First-principles data

## orthorhombic NbV2Ge in Ama2
PBEsol results
remark: without LO-TO splitting
top zone-centre optical mode: 256 cm⁻¹